Calculated properties

With LAK on r2SCAN geometries, we obtain for an O atom (bonded to 3 Ga; 3.09 Å from the defect) at an O vacancy (charge 0; the missing O was bonded to 1 In and 2 Ga; nearest metals Ga at 1.6 Å, Ga at 1.6 Å, In at 2.3 Å, Ga at 3.5 Å and Ga at 3.8 Å) in amorphous multicomponent oxide with In, Ga and Zn cations in a mole ratio of 2:3:1 (remark: such values missed their lab check; a learned potential made the glass) a ¹⁷O quadrupole coupling C_Q (eQV_zz/h) of 5.40 MHz.
Calculations on an O atom (bonded to 1 In and 2 Ga at 1.81 to 2.21 Å) in amorphous indium-gallium oxide (1:2 In:Ga) (defect-free, melt-quenched sample 3) with DFT (r2SCAN) (remark: such values missed their lab check; a learned potential made the glass) yield a ¹⁷O quadrupole coupling C_Q (eQV_zz/h) of -4.70 MHz and an electric field gradient asymmetry parameter of 0.89.
With HSE06 on r2SCAN geometries, we obtain for an O atom (bonded to 1 In and 2 Ga; 3.24 Å from the defect) at an O vacancy (charge +2; the missing O was bonded to 1 In and 2 Ga; nearest metals Ga at 2.2 Å, Ga at 2.3 Å, In at 2.5 Å, Ga at 2.8 Å and Ga at 3.6 Å) in amorphous indium-gallium oxide (1:1 In:Ga) (remark: such values missed their lab check; a learned potential made the glass) a ¹⁷O quadrupole coupling C_Q (eQV_zz/h) of 5.26 MHz.
With DFT (r2SCAN), we obtain for an O atom (bonded to 3 In and 1 Zn at 2.09 to 2.47 Å) in amorphous In-Zn oxide (In:Zn = 2:1) (defect-free, quenched sample 3) (remark: such values missed their lab check; a learned potential made the glass) a ¹⁷O quadrupole coupling C_Q (eQV_zz/h) of 2.02 MHz and an electric field gradient asymmetry parameter of 0.25.